We ran WC on AlIn3P4 (P-43m) and found that its hole mass (harmonic mean over directions) is 0.213 m_e and its energy of mixing from AlP and InP in the F-43m structure is 7.961 meV/atom.
When Al4CuPt (1 1 0) (Cmme, #67) (slab thickness = 4.5 Å) is calculated with r²SCAN, the density of states within about 0.2 eV of the Fermi level is 0.336 states/eV per atom.
We ran rSCAN on GeSi7Ta2W2 (Cm, #8) and found that its density of states within about 0.4 eV of the Fermi level is 0.223 states/eV per atom.
We ran PBE on AgMg2 (I4/mmm, #139) (remark: doubtful) and found that its density of states within about 0.4 eV of the Fermi level is 0.223 states/eV per atom.
When a (100) film of hafnium oxide (around 9 Å in thickness) is calculated with HSE06, the theoretical band gap is 4.6 eV.
When a sheet of Bi2InSbTe6 is calculated with PBEsol (remark: doubtful), the ionization potential is 5.1 eV.
We ran r²SCAN on a (1 1 0) slab of blue gold (AuIn2) (slab thickness = 11.6 Å) and found that its surface energy is 0.7 J/m².
When rock-salt AlAs (Fm-3m) is calculated with rVV10, the density of states at the Fermi level is 0.419 states/eV per atom and the mean Fermi velocity is 7.319 10⁵ m/s.
When AsNbP5Ta3V2 (Cm, #8) is calculated with PBEsol, the volume is 15 Å³ per atom.
When a (11-20) film of CHfW (t ≈ 8 Å, outermost Hf atoms replaced with Ta) is calculated with PBEsol, the work function is 3.9 eV.
When the (001) surface of β-RuP4 (P-1) (11.7 Å film) is calculated with PBE0@PBE (remark: doubtful: the step to a band edge, which was taken from another method's bands, may not hold here), the theoretical smallest direct gap is 1.681 eV. In the lab, bulk RuP4 (h, triclinic, P-1) shows a band gap of 0.64 eV (powder, 400 to 550 K, thermal gap, twice the resistivity activation energy, resistivity vs temperature).
When Ge3Si (P-4m2, #115) is calculated with MACE-MPA-0 (machine-learned potential), the volume is 22 Å³ per atom.